the aqueous equilibrium [Pd(H2O)4]²⁺ + C2H3N3 ⇌ [Pd(C2H3N3)(H2O)3]²⁺ + H2O (ligand, in any protonation state: 1,2,4-triazole) was studied in ωB97M-V/SMD//B3LYP-D4 with 12 explicit outer waters (remark: this method missed its lab check; the method's mean absolute error on like measurements is 1.8 log units; a structure keeps a stray imaginary mode), where its log10 of the binding constant at 25 °C equals 8.9 and its standard Gibbs energy of reaction at 25 °C equals -50.9 kJ/mol.